First-principles data

Q: What does r²SCAN+rVV10 on r²SCAN geometries give for cleavage along a (0001) plane decorated with B interstitials in Ru (P63/mmc) (3.95 B per nm² or 1 per 4 primitive cells of the plane, neutral cell, cut between atomic planes 2.13 Å apart) (remark: not checked against measurements)?
A: The E_seg per B atom (bulk → relaxed cleavage surface, negative values weaken cohesion) is -1.18 eV, the relative shift of the relaxed separation work from the pure-crystal value is -11.5 % and the relaxed work of separation W_sep (both surfaces combined) is 5.78 J m⁻².